Simulation summary

Formula, Space group, System, Method, Remark, Result
strontium–rhenium neutral-atom pair in isolation, -, "most stable electronic state found, E = 0 for the dissociated atoms", scalar-relativistic Hartree-Fock, "not checked against measurements; lacks spin-orbit coupling, which matters here", pair interaction energy at an interatomic distance of 1.1 Å 150.7 eV; pair interaction energy at an interatomic distance of 1.2 Å 98.25 eV; pair interaction energy at an interatomic distance of 1.3 Å 65.25 eV; pair interaction energy at an interatomic distance of 1.4 Å 43.56 eV; pair interaction energy at an interatomic distance of 1.5 Å 29.54 eV; pair interaction energy at an interatomic distance of 1.6 Å 20.52 eV
the gas-phase reaction HfI4 + SiF(OH)(OSiH3)2 → Hf(OSiF(OSiH3)2)I3 + HI, -, second reactant: a molecular model of a silanol beside a fluoride; surface modeled: silica, r2SCAN-D4//ωB97X-D3(BJ), not checked against measurements, enthalpy of reaction at 298 K -27.6 kJ/mol
"methyl-terminated amorphous SiO2 with residual OH (2.8 Si-CH3 and 1.4 OH per nm²), a model of SiOCH", -, "reaction O-H* + HfCpCl3 → O-Hf(C5H5)Cl2* + HCl (HfCpCl3 = trichloro(cyclopentadienyl)hafnium), 1.45 nm² surface unit cell, gas-phase pressure of 10 Pa", transition-state theory on optB88-vdW//r2SCAN+rVV10, r2SCAN+rVV10 missed its lab check on sticking probabilities; one patch of a glass that a learned potential made; the slab may have a lower form, "activation energy of the reaction from the adsorbed state, from the local Arrhenius slope at 250 °C 0.29 eV; log k (base 10, k in s⁻¹) for the surface reaction from the adsorbed state at 250 °C 10.0; log10 of the reverse rate constant in s⁻¹ at 250 °C 8.7; log10 of the reaction probability at 250 °C -1.3"
fluorite-type AuGa2, -, at the r2SCAN equilibrium geometry, r2SCAN + spin-orbit coupling + Boltzmann transport with a constant relaxation time, the same calculation in r2SCAN missed its lab check on Hall coefficients for a constant mean free path, ordinary Hall coefficient for ω_cτ ≪ 1 at 295 K (R_H < 0 for electrons) 1.22 ×10⁻¹⁰ m³/C
V_O + 2 H near the a-Al2O3/a-InGa3Zn2O8 interface, -, "within non-crystalline Al2O3, 1.2 Å from interface no. 1", HSE06, one site in one model; a nearby site is lower; a lower state of another sort isn't counted; includes a wider rearrangement of the stack; a lower structure may be missing; the passivant doesn't stay bonded at the defect; its depth differs with its charge; not checked against measurements, "E_bind (>0 if bound) with respect to 2 separate H_i at 4.1 Å inside a-Al2O3, E_F at the a-InGa3Zn2O8 valence-band maximum -0.18 eV; interstitial-H binding energy (positive if bound) relative to 2 separate H_i 4.1 Å into amorphous Al2O3, Fermi energy at the a-InGa3Zn2O8 gap center -0.18 eV"
the aqueous equilibrium [Si(C2H4NO2)(OH)5]²⁻ + C2H5NO2 ⇌ [Si(C2H4NO2)2(OH)4]²⁻ + H2O, -, "ligand, in any protonation state: glycinate", r2SCAN-D4/SMD//B3LYP-D4 with no outer waters, "not checked against measurements, and ωB97M-V/SMD's mean absolute error on binding constants is 8.1 log units", log K at 25 °C 1.7
"aqueous conversion of [Cu(OH)3(H2O)] (square planar, singlet) to [Cu(OH)3(H2O)2] (square pyramidal, singlet)", -, reaction balanced with liquid water, LC-ωPBE-D3(BJ)/SMD//B3LYP-D4 with no outer waters, not checked against measurements, ΔG°(25 °C) 7.9 kJ/mol
titanium diantimonide (TiSb2), "I4/mcm, No. 140", at the r2SCAN equilibrium geometry, HSE06 + Boltzmann transport with a constant mean free path, the same calculation in r2SCAN missed its lab check, "295 K ordinary Hall coeff. (low field, B along a, − for electrons, + for holes) -84.1 ×10⁻¹⁰ m³/C; initial slope dρ_H/dB of the ordinary Hall resistivity at 295 K for B ∥ c (negative if electron-like) 32.7 ×10⁻¹⁰ m³/C; ordinary ⟨R_H⟩ (295 K, B → 0, orientation average) -45.2 ×10⁻¹⁰ m³/C"